Within r2SCAN+rVV10, an O atom (in C12H27HfO3; bonded to C and Hf; accepting an H bond from O; O-C 1.42 Å, O-Hf 2.00 Å; one of 2 alike) of the adsorbed product of the step O-H* + Hf(OtBu)4 → O-Hf(OtBu)3* + tBuOH on hydroxylated α-Al2O3(0001), with 15.3 bridging OH per nm² (coverage 0.73 per nm²) (remark: the product may have lower forms) is found to have a hydrogen-bond length from H to its acceptor (accepted from O) of 1.79 Å and a height above the adsorbate-free surface's top heavy atom of 2.3 Å.
Within r2SCAN+rVV10, a Cl atom (bonded to Hf; accepting an H bond from O; Cl-Hf 2.54 Å; one of 3 alike) of intact adsorbed HfCl4 on amorphous InGaZnO4 with a surface OH density of 6.9 nm⁻² (coverage 0.86 per nm²) (remark: one small patch, and a learned potential made the glass; the surface is metastable, as it has a lower form; a bond of the surface opens) is found to have a hydrogen-bond length from H to its acceptor (accepted from O) of 2.50 Å and a height above the adsorbate-free surface's top heavy atom of -1.3 Å.